Computed values

- bcc W(110)/fcc Cu(111) interface with 7 Cl atoms/nm², layers listed bottom to top, 14:18 commensurate supercell, up to 1.3% strain, close-packed directions misaligned by 6° between successive crystals: r2SCAN + Landauer transport (remark: this method missed its lab check on sharp joins of pure metals; an idealized interface) specific resistance 2.91 fΩ m², average reflection probability R for electrons incident from the lower W side 68.8 %, ⟨R⟩ for electrons impinging from the top Cu lead 77.5 %, area-normalized Landauer conductance 0.2511 ×10¹⁵ S/m²
- In-P scission by HOAc (aqueous, InP modeled as the cluster In(OH)₂(H₂O)-PH₂), 3 added explicit waters, c(etchant) = 1 mol/L, via initial addition of the new group to the metal: PBE0-D3(BJ)/SMD//B3LYP-D4 (remark: this method missed its lab check; in ωB97M-V/SMD it lies below a neighboring minimum, so is no barrier from that side; includes the metal's uptake of water; the metal may hold too few waters) ΔG_TS4 relative to the sum of the isolated reactants (In-P scission, T = 25 °C) 9.6 kJ mol⁻¹
- reaction Mo((CH3)3CNH)(NH3)* → Mo((CH3)3CN)(NH3)* + H* on Mo/N-terminated β-Mo2N(001): optB88-vdW//rev-vdW-DF2 (remark: the same calculation in rev-vdW-DF2 missed its lab check; the program warned about an electronic state; the barrier may be too low, as DFT didn't follow the whole path) barrier height from the adsorbed reactant to the transition state 1.15 eV
- NH₂/NH-terminated amorphous Si₃N₄ (4.3 NH₂/nm², 4.3 NH/nm²), reaction N-H* + Hf(NEtMe)4 → N-Hf(NEtMe)3* + HNEtMe (Hf(NEtMe)4 = tetrakis(ethylmethylamido)hafnium) at a full inhibitor layer of acetylacetone (enol) (bound by Hacac + NH2* → C5H7O2* + NH3; 3.4 per nm²), less one molecule per cell,, 1.16 nm² surface unit cell: HSE06-D3(BJ)//r2SCAN+rVV10 (remark: not checked against measurements; from a constrained structure, not a true saddle; its edge-sharing tetrahedra may be unusually reactive; one patch of a glass that a learned potential made; the slab has a lower form) transition-state energy relative to the separated reactants 1.67 eV, shift of the transition-state energy by the inhibitor, inhibited less uninhibited surface, each at its best site 2.57 eV
- In-Zn-O in the amorphous phase (In:Zn at. ratio 1:3), O atom (bonded to 2 In and 1 Zn; to 2 In and 2 Zn without the defect; 2.22 Å from the defect) at an O vacancy (charge +2; the missing O was bonded to 3 In and 1 Zn; nearest metals In at 2.0 Å, In at 2.2 Å, In at 2.6 Å, Zn at 2.8 Å and Zn at 2.9 Å): HSE06 on r2SCAN geometries (remark: such values missed their lab check; a learned potential made the glass; includes a lasting rearrangement of the glass) oxygen-17 quadrupolar coupling C_Q 2.90 MHz
- substitutional Mg on the Si site in freestanding MoSi₂N₄ monolayer: r2SCAN+rVV10 (remark: depends on the cell's size; not checked against measurements) formation energy when neutral (from hcp Mg and diamond-structure Si) 2.68 eV
- non-polar Pbcn phase of HfO₂ with 3.12% of the cations replaced by Ba and 1.56% of the O sites vacant for charge compensation, Hf₃₁BaO₆₃ SQS supercell, one configuration, matched to the polar phase's (001) plane at -2% biaxial strain, own lowest-energy orientation: DFT-PBEsol (remark: not checked against measurements) energy relative to the polar orthorhombic Pca2_1 film 37.3 meV per formula unit
- InGaZnO4 (P2/m), Nb on Ga's site, with its cations ordered, in its lowest form at each charge: DFT-r2SCAN (remark: not checked against measurements) lowest diagonal component of the elastic dipole tensor in its principal axes, for charge state +2 and a Fermi level at the valence band edge (positive if it swells the crystal) 6.8 eV, middle eigenvalue of the elastic dipole tensor, charge state +2, E_F at the valence band maximum (positive for lattice expansion) 9.2 eV, largest principal value of the elastic dipole tensor in charge state +2 with the Fermi level at the VBM (positive for lattice expansion) 20.6 eV
- gaseous SeH(OEt), name: ethoxohydridoselenium: PBE0-D3(BJ)//ωB97X-D3(BJ) (remark: not checked against measurements; the ion is at best metastable) adiabatic ionisation potential (AIP) 8.42 eV
- Σ25 (430)[001] symmetric tilt grain boundary in CsCl-type RuAl: DFT-r2SCAN (remark: may depend on the cell's size) largest interstitial void radius, measured to the nearest nucleus 2.22 Å
- clean Ru(0001) surface, reaction Hf(OiPr)4 → Hf(OiPr)3* + OiPr* (Hf(OiPr)4 = tetraisopropoxohafnium) at a full inhibitor layer of butanethiol (bound by BuSH → C4H9S* + ½ H2; 5.7 per nm²), less one molecule per cell,, 1.57 nm² supercell, gas pressure 10 Pa: transition-state theory on r2SCAN+rVV10 (remark: not checked against measurements; from a constrained structure, not a true saddle; the final products' energy is unknown; with estimated vibrations) log10(net TOF / s⁻¹) at 150 °C, without competing reactions -42.5, log10(net TOF / s⁻¹) at 250 °C, without competing reactions -35.4, log10(net TOF / s⁻¹) at 350 °C, without competing reactions -30.5
- a free-standing (-101) film of 8 cation layers cut from monoclinic (P21/c) Hf0.5Zr0.5O2, Hf and Zr in alternate planes, at -1.5% biaxial strain, bare: PBEsol on r2SCAN+rVV10 geometries (remark: not checked against measurements) surface energy (mean of both faces, relative to the equally strained crystal) 1.43 J/m^2, E − E_bulk(monoclinic P21/c, unstrained) 388.9 meV per cation, parent-crystal energy at the film's strain, referenced to the bulk monoclinic P21/c phase at zero strain 10.6 meV per cation, abs. face-to-face vacuum-level offset 0.00 eV
- Zn atom dissolved interstitially in amorphous Al₃O₃N, charge state q = 0, lowest-energy site per supercell, averaged over supercells: DFT-r2SCAN (remark: this method missed its lab check; a learned potential made the glass) distance from Zn to its nearest neighbor 1.96 Å
- Heusler Cu2HfAl (Fm-3m): DFT-r2SCAN (remark: not checked against measurements) fraction of the Fermi surface area on open sheets 100 %
- H interstitial near the interface of pseudomorphic Al₀.₂₅Ga₀.₇₅N with GaN(0001), Al₀.₂₅Ga₀.₇₅N/GaN(0001̄) (N face) interface 2, 2.5 Å into the GaN, 1 N bonded at q = +1, 3 Ga bonded at q = -1: DFT-r2SCAN (remark: one site in one model; a metastable level in HSE06; the same calculation in HSE06 missed its lab check) 0/-1 CTL relative to the GaN VBM 1.48 eV
- polar orthorhombic (Pca21) Hf0.5Zr0.5O2 with W on 6.25% of the cation sites and compensating vacancies on 3.12% of the cation sites, stress-free, one quasi-random Zr15Hf14W2O64 cell, single domain, axis 1 the long one and 3 along the polarization as counted from fluorite: DFT (LDA) (remark: not checked against measurements) C44 86 GPa, C55 92 GPa, C66 128 GPa
- NaCl-type zirconium monoarsenide, cell and coordinates from the r²SCAN meta-GGA: LAK + Boltzmann transport with a constant mean free path (remark: the same calculation in r2SCAN missed its lab check; the lattice has imaginary phonons at 295 K in one or more functionals) n_H(295 K) from the magnitude of the mean Hall coefficient 3.14 ×10²² cm⁻³, Hall-effect mobility at 295 K per nm of carrier mean free path 1.93 cm²/(V s)
- a-InGaZnO (In:Ga:Zn = 1:3:2), O atom (bonded to 1 In, 1 Ga and 1 Zn; 2.62 Å from the defect) at an O vacancy (charge +2; the missing O was bonded to 2 In and 2 Zn; nearest metals In at 2.0 Å, In at 2.2 Å, Zn at 2.7 Å, Zn at 3.2 Å and Zn at 3.7 Å): DFT-r2SCAN (remark: such values missed their lab check; a learned potential made the glass) oxygen-17 quadrupolar coupling C_Q 6.04 MHz, electric-field-gradient (EFG) asymmetry η 0.85
- Ti + Fe system (two neutral atoms in free space), for the lowest-energy unrestricted determinant found: scalar-relativistic r2SCAN net number of unpaired electrons at 0.2 Å 4, net number of unpaired electrons at 0.25 Å 0.00, net number of unpaired electrons at 0.3 Å 0.00, net number of unpaired electrons at 0.35 Å 0.00, net number of unpaired electrons at 0.4 Å 2, net number of unpaired electrons at 0.45 Å 2
- Ca + Ni system (two neutral atoms in free space), lowest state found, E(AB) − E(A) − E(B): scalar-relativistic MP2 (remark: not checked against measurements) interatomic potential energy U(r) at r = 1.1 Å 35.65 eV
- hydrogenated amorphous carbon (a-C:H, 36 at.% H, C₉₆H₅₄ cell), one CH4 molecule, at one cell's bottleneck, in a ring of 17 C atoms, centred 1.57 Å from the nearest atom of the undisturbed glass, closest contact H to H 1.51 Å, at the transition state: r2SCAN+rVV10 (remark: the glass is a bond-switching model; a lower path may be missing) sum of the net Bader charges of the molecule's atoms -0.02 e, longest intramolecular bond length 1.091 Å, Δr_max of the host atoms 0.87 Å, deformation energy of the glass 1.25 eV
- Ni + Pb system (two neutral atoms in free space), Ni → Pb (at rest), vs. E_lab, classical scattering on the repulsive part of V(r), lowest state found: scalar-relativistic r2SCAN (remark: not checked against measurements) nuclear stopping cross section per target atom at a projectile energy of 128 eV 207 eV Å², nuclear stopping cross section per target atom at a projectile energy of 385 eV 401 eV Å², nuclear stopping cross section per target atom at a projectile energy of 1283 eV 750 eV Å², nuclear stopping cross section per target atom at a projectile energy of 3850 eV 1250 eV Å²
- amorphous In-Ga oxide (In:Ga = 1:1), Ga atom (neighbours O at 1.83, 1.84, 1.87 and 1.90 Å; H at 1.92 Å; nearest metal Ga at 3.06 Å; 1.92 Å from the defect) at interstitial H (charge 0; as H on metal; nearest metals Ga at 1.9 Å, Ga at 2.5 Å, In at 2.7 Å, Ga at 2.7 Å and In at 2.7 Å): HSE06 on r2SCAN geometries (remark: a learned potential made the glass; this method's Ga and In couplings were 30 to 70% too small in two measured radicals; the isotropic part lacks core polarization; this form is never the stable one in HSE06) Fermi contact term of the ⁶⁹Ga nucleus -186 MHz, smallest-magnitude ⁶⁹Ga A-tensor principal value -168 MHz, intermediate-magnitude principal value of the ⁶⁹Ga hyperfine tensor -193 MHz, ⁶⁹Ga hyperfine tensor eigenvalue of greatest magnitude -197 MHz
- RhCl(CO)₂* + H* → Rh(CO)₂* + HCl* on Rh(111) (6.0 H/nm² precoverage), 1.01 nm² surface supercell: RPBE//rev-vdW-DF2 (remark: only an estimate, as no saddle converged) reaction barrier referenced to the separately adsorbed reactants 1.05 eV
- W at the Σ3 (112)[11̄0] symmetric tilt grain boundary (coherent twin) in bcc Mo, replacing Mo, 1.37 solute atoms per nm²: LAK + Landauer transport (remark: the same calculation in r2SCAN missed its lab check on pure metals' clean boundaries; the solute hardly binds there; the solute's site lies off the boundary plane; may not be converged) change in specific resistance relative to the clean grain boundary 0.009 fΩ m², specific resistance 0.686 fΩ m², average reflection probability R 44.1 %, area-normalized Landauer conductance 0.6437 ×10¹⁵ S/m²
- a-InGaZnO (In:Ga:Zn = 4:2:3), O atom (bonded to 3 In; to 4 In without the defect; 2.87 Å from the defect) at an O vacancy (charge +2; the missing O was bonded to 2 In and 2 Zn; nearest metals In at 2.2 Å, Zn at 2.3 Å, Zn at 2.4 Å, In at 2.5 Å and In at 3.4 Å): DFT-r2SCAN (remark: such values missed their lab check; a learned potential made the glass) oxygen-17 quadrupolar coupling C_Q 4.12 MHz, electric-field-gradient (EFG) asymmetry η 0.50
- the reaction MoO2Br2* + SiCl3* → MoO2Br* + SiBrCl3* on Si-terminated Mo3Si(110): optB88-vdW//rev-vdW-DF2 (remark: this method puts whole depositions too far uphill; an adsorbed state has a lower form, perhaps behind a barrier) ΔE_r (each adsorbed species calculated separately) 1.38 eV
- fragmentation of a free RhS molecule into atomic rhodium and the S⁻ anion upon electron capture: CCSD(T)//ωB97X-D3(BJ) (remark: not checked against measurements; some of this molecule's thresholds have a large triples correction; a ground state's spin is unsure; an atom's spin-orbit lowering may be too small) minimum energy thermochemically required for the reaction at 0 K 1.53 eV
- In/Ta co-substituted Hf₀.₅Zr₀.₅O₂ (monoclinic, P21/c) with cation fractions of 3.12% and 3.12%, respectively, stress-free, Hf₁₅Zr₁₅InTaO₆₄ SQS supercell, one configuration: r2SCAN+rVV10 mean Z* of In 3.68 e, mean Z* of Hf 5.19 e, mean Z* of Zr 5.25 e, mean Z* of Ta 6.23 e, mean Z* of O -2.60 e
- [SiO₂(C₆H₄NO₂)(OH)]²⁻ dissolved in water, tetrahedral, singlet, ligand bound by 1 ring N; ligand, in any protonation state: picolinate: ωB97M-V/SMD//B3LYP-D4 with 12 explicit outer waters intrinsic atomic orbital charge summed over the explicit outer waters -0.75 e
- L12 Pt3Ag (Pm-3m), averaged over orientations, single crystal with fully diffuse surfaces: r2SCAN with spin–orbit coupling + a Boltzmann size-effect model (remark: not checked against measurements; its bulk resistivity comes from a calculation that missed its lab check) ρ(295 K) of a square wire, w = h = 5 nm 29.7 micro-ohm cm, ρ(295 K) of a square wire, w = h = 10 nm 21.7 micro-ohm cm, ρ(295 K) of a square wire, w = h = 20 nm 17.5 micro-ohm cm, ρ(295 K) of a square wire, w = h = 50 nm 15.1 micro-ohm cm
- model Ru native oxide: disordered RuO₂ overlayer on Ru(0001), 3.8 OH per nm², butylphosphonic acid adsorbed, 1.57 nm² surface unit cell: optB88-vdW//r2SCAN+rVV10 (remark: not checked against measurements; a lower, reacted state exists; its electronic state is in doubt; one patch of a glass that a learned potential made) adsorption energy of the intact molecule, negative when bound -2.08 eV